Computed values

When the neutral V_N defect in TaNbCN (space group #160) (28-atom simulation cell) is calculated with PBEsol, the N(E) within ~0.4 eV of E_F is 0.322 states/eV per atom.